amorphous HfO2 surface with an OH density of 6.7 nm⁻², tetrakis(dimethylamido)hafnium adsorbed on a full inhibitor layer of pinacolborane (bound by HBpin + H* → BC6H12O2* + H2; 3.3 per nm²), surface cell area 1.19 nm²; HSE06-D3(BJ)//r2SCAN+rVV10 (remark: not checked against measurements; one patch of a glass that a learned potential made); adsorption energy for molecular (undissociated) adsorption, negative if favourable: -0.68 eV
clean TiN(100) surface, MoCl5 adsorbed on a full inhibitor layer of iodoethane (bound by EtI → C2H5* + I*; 1.7 per nm²), surface cell area 1.78 nm²; optB88-vdW//r2SCAN+rVV10 (remark: not checked against measurements; its electronic state is in doubt; the inhibitors move aside, over an unknown barrier); adsorption energy for molecular (undissociated) adsorption, negative if favourable: -4.98 eV
clean Ru(0001) surface, tricarbonyl(trimethylenemethane)ruthenium adsorbed on a full inhibitor layer of benzenethiol (bound by PhSH → C6H5S* + ½ H2; 1.9 per nm²), surface cell area 1.57 nm²; rev-vdW-DF2//r2SCAN+rVV10 (remark: not checked against measurements); adsorption energy for molecular (undissociated) adsorption, negative if favourable: -0.51 eV
amorphous SiO2 surface with an OH density of 4.1 nm⁻², Si(NCO)4 adsorbed on a full inhibitor layer of (dimethylamino)trimethylsilane (bound by SiMe3(NMe2) + H* → SiC3H9* + C2H7N; 2.8 per nm²), less one molecule per cell,, surface cell area 1.45 nm²; HSE06-D3(BJ)//r2SCAN+rVV10 (remark: not checked against measurements; one patch of a glass that a learned potential made; the slab has a lower form); adsorption energy for molecular (undissociated) adsorption, negative if favourable: -0.92 eV
clean W(110) surface, tricarbonyl(trimethylenemethane)ruthenium adsorbed on a full inhibitor layer of butanethiol (bound by BuSH → C4H9S* + ½ H2; 6.1 per nm²), less one molecule per cell,, surface cell area 1.48 nm²; r2SCAN+rVV10 (remark: not checked against measurements; the reference layer relaxed to a lower form); adsorption energy for molecular (undissociated) adsorption, negative if favourable: -0.59 eV
O-precovered Mo(110) (θ = 0.5 ML, threefold hollows, 2×1 structure), tricarbonyl(trimethylenemethane)ruthenium adsorbed on a full inhibitor layer of butanethiol (bound by BuSH → C4H9S* + ½ H2; 5.0 per nm²), surface cell area 1.82 nm²; r2SCAN+rVV10 (remark: not checked against measurements); adsorption energy for molecular (undissociated) adsorption, negative if favourable: -0.56 eV
clean Cu(111) surface, (benzene)(1,3-cyclohexadiene)ruthenium adsorbed on a full inhibitor layer of butanethiol (bound by BuSH → C4H9S* + ½ H2; 6.1 per nm²), less one molecule per cell,, surface cell area 1.48 nm²; optB88-vdW//r2SCAN+rVV10 (remark: not checked against measurements); adsorption energy for molecular (undissociated) adsorption, negative if favourable: -0.77 eV
clean TiC(100) surface, MoOCl4 adsorbed, surface cell area 1.21 nm²; RPBE//r2SCAN+rVV10 (remark: not checked against measurements); adsorption energy for molecular (undissociated) adsorption, negative if favourable: -1.63 eV
bare TiSi2 (C54) (001), H2O adsorbed on a full inhibitor layer of 3-hexyne (bound by hexyne → C6H9* + H*; 2.6 per nm²), surface cell area 1.57 nm²; r2SCAN+rVV10 (remark: this method missed its lab check on layers' densities and losses; the slab has a lower form); adsorption energy for molecular (undissociated) adsorption, negative if favourable: -0.36 eV
β-Si3N4(0001) with 6.0 OH and 6.0 NH per nm², carrying the product of Mo(cht)(CO)3 → Mo(cht)(CO)2* + CO, H2 adsorbed, surface cell area 1.50 nm²; r2SCAN+rVV10 (remark: not checked against measurements; the precursor's own reaction is doubtful; the slab has a lower form); adsorption energy for molecular (undissociated) adsorption, negative if favourable: -0.07 eV
hydroxylated hexagonal La2O3(0001), with 10.0 OH per nm², tetrakis(dimethylamido)hafnium adsorbed on a full inhibitor layer of butanethiol (bound by BuSH + OH* → C4H9S* + H2O; 5.8 per nm²), 1.20 nm² cell; HSE06-D3(BJ)//r2SCAN+rVV10 (remark: not checked against measurements; the slab has a lower form; the surface has many forms, and lower ones may exist); adsorption energy for molecular (undissociated) adsorption, negative if favourable: -0.61 eV